Simulation summary

Formula; Space group; System; Method; Formation enthalpy [eV per atom]
K2TeI4; I4/mmm, no. 139; -; TM; -1.09
HfPtS4; C2/m, no. 12; ultrathin sheet, 1 layer; DFT-LDA; -1.11
CoPdNi2; R3m, no. 160; -; r2SCAN meta-GGA; 0.06
Zr3TaSe8; R-3m; -; r2SCAN+D3(BJ); -1.38
AlGe2Sb; I-42d; -; DFT (PBEsol); 0.07
Nb2V2C3; C2/m, no. 12; -; PET-MAD-S 1.6 (machine-learned potential); -0.69
MgZr3N4; I4/mmm, no. 139; -; r2SCAN+D3(BJ); -1.88
CsRbMgMnF6; Pmmm, no. 47; -; DFT (PBEsol); -2.89
Ir2Co2NiAl5; P2/m; -; PET-OMat-S (machine-learned potential); -0.74
K4Pt2TeSe3; Cm; -; HSE06 hybrid DFT; -1.03
TiV4Cr; C2/m; -; DFT (PBEsol); 0.03
ordered ZnSe0.125Te0.875; Pmm2, no. 25; -; DFT (PBEsol); -0.42